Calculated properties

Co(PF3)3* dissociation into Co(PF3)2* and PF3* on the Co/Si-terminated CoSi(100) surface by harmonic transition-state theory on r²SCAN+rVV10//rev-vdW-DF2 (remark: the same calculation in rev-vdW-DF2 missed its lab check on barriers; a bond is so stretched that an adsorbate may be little more than its pieces; the energy of spin polarization is rev-vdW-DF2's; no saddle, as the path falls straight to the products; the slab's lower magnetic state isn't used) -> log10 of the backward rate constant in s⁻¹ (300 °C, per site at unit coverages) -1.2
the reaction RuO4* → RuO3* + O* on Ru(0001) precovered with 7.9 CO per nm², 1.02 nm² cell by harmonic transition-state theory on r²SCAN+rVV10//rev-vdW-DF2 (remark: the same calculation in rev-vdW-DF2 missed its lab check on clean surfaces' barriers) -> log10 of the backward rate constant in s⁻¹ (300 °C, per site at unit coverages) 3.9, log10 of the reaction probability per collision from the gas (300 °C, if the layer doesn't block it) 0.0
splitting of chemisorbed SiF2N(CH3)2 into adsorbed SiFN(CH3)2 and a fluorine adatom on Si-terminated WSi2(112) with the tetragonal structure by harmonic transition-state theory on rev-vdW-DF2 (remark: this method missed its lab check on barriers; a lower minimum than the products' lies just after the saddle) -> log10 of the backward rate constant in s⁻¹ (300 °C, per site at unit coverages) 9.5
reaction Rh(C2H4)2(acac)* + H* → Rh(C2H4)2* + Hacac* on Rh(211), Hacac: acetylacetone (enol), acac: acetylacetonate by harmonic transition-state theory on RPBE//rev-vdW-DF2 (remark: a pose with a barely broken bond is lower; only an estimate, as no saddle converged) -> log10 of the backward rate constant in s⁻¹ (300 °C, per site at unit coverages) -9.1
reaction of adsorbed Al(CH3)3 with adsorbed TiCl4 to give adsorbed Al(CH3)3Cl and adsorbed TiCl3 on Al-terminated γ-TiAl(110) by harmonic transition-state theory on r²SCAN+rVV10//rev-vdW-DF2 (remark: the same calculation in rev-vdW-DF2 missed its lab check on barriers; the energy of spin polarization is rev-vdW-DF2's; only an estimate, as no saddle converged; the slab's lower magnetic state isn't used; further bonds break past the saddle) -> log10 of the backward rate constant in s⁻¹ (300 °C, per site at unit coverages) 5.1
Mo(C6H6)(CO)* dissociation into Mo(C6H6)* and CO* on Mo(110) by harmonic transition-state theory on r²SCAN+rVV10//rev-vdW-DF2 (remark: the same calculation in rev-vdW-DF2 missed its lab check on barriers; an earlier saddle may be higher) -> log10 of the backward rate constant in s⁻¹ (300 °C, per site at unit coverages) 11.9
reaction Ti(N(CH3)2)2* → Ti(CH3NCH2)(N(CH3)2)* + H* on Al-terminated Al3Ti(110) by harmonic transition-state theory on RPBE//rev-vdW-DF2 (remark: the program warned about an electronic state; the barrier may be too low, as DFT didn't follow the whole path) -> log10 of the backward rate constant in s⁻¹ (300 °C, per site at unit coverages) 11.1
reaction HI* + O* → OH* + I* on Ni/Si-terminated NiSi(010) (axes b < a < c) by harmonic transition-state theory on r²SCAN+rVV10//rev-vdW-DF2 (remark: the same calculation in rev-vdW-DF2 missed its lab check on barriers) -> log10 of the backward rate constant in s⁻¹ (300 °C, per site at unit coverages) 1.0
CCHCHCHC_ads → CHCHCHC_ads + C_ads on TiSi2(131) (C54 structure, Si/Ti termination, a < b < c) by harmonic transition-state theory on RPBE//rev-vdW-DF2 (remark: the surface itself rearranges) -> log10 of the backward rate constant in s⁻¹ (300 °C, per site at unit coverages) 0.0
surface step Ta(CH3)Cl4* + H* ⟶ TaCl4* + CH4* on Al3Ta(110) terminated by Al by harmonic transition-state theory on optB88-vdW//rev-vdW-DF2 (remark: the same calculation in rev-vdW-DF2 missed its lab check on barriers; the program warned about an electronic state) -> log10 of the backward rate constant in s⁻¹ (300 °C, per site at unit coverages) -5.4
the reaction SiCl2F2* → SiCl2F* + F* on Si-terminated PtSi(011) (axes b < a < c) by harmonic transition-state theory on RPBE//rev-vdW-DF2 -> log10 of the backward rate constant in s⁻¹ (300 °C, per site at unit coverages) -6.0, log10 of the reaction probability per collision from the gas (300 °C) -14.6
reaction Mo(C6H6)2* → Mo(cyclo[CCHCHCHCHCH])(C6H6)* + H* on Mo/N-terminated β-Mo2N(001) by harmonic transition-state theory on RPBE//rev-vdW-DF2 -> log10 of the backward rate constant in s⁻¹ (300 °C, per site at unit coverages) -6.0, log10 of the reaction probability per collision from the gas (300 °C) -8.4
elementary step WO2Cl2* + Al* → WO2Cl* + AlCl* on W(110) by harmonic transition-state theory on optB88-vdW//rev-vdW-DF2 (remark: the same calculation in rev-vdW-DF2 missed its lab check on barriers; the barrier may be too low, as DFT didn't follow the whole path) -> log10 of the backward rate constant in s⁻¹ (300 °C, per site at unit coverages) 5.3
SiHI2(ads) → SiI2(ads) + H(ads) on Ni-terminated δ-Ni2Si(100) (axes b < a < c) by harmonic transition-state theory on rev-vdW-DF2 (remark: this method missed its lab check on barriers; a bond is so stretched that an adsorbate may be little more than its pieces) -> log10 of the backward rate constant in s⁻¹ (300 °C, per site at unit coverages) 9.2
SiHBr2(a) → SiHBr(a) + Br(a) on the Si-terminated (10-12) face of TaSi2 by harmonic transition-state theory on rev-vdW-DF2 (remark: this method missed its lab check on barriers; the surface itself rearranges; no saddle was found on the path) -> log10 of the backward rate constant in s⁻¹ (300 °C, per site at unit coverages) 6.3
reaction SiBr* → Br* + Si* on Si-terminated hexagonal MoSi2(10-11) by harmonic transition-state theory on rev-vdW-DF2 (remark: this method missed its lab check on barriers; the surface itself rearranges) -> log10 of the backward rate constant in s⁻¹ (300 °C, per site at unit coverages) 5.9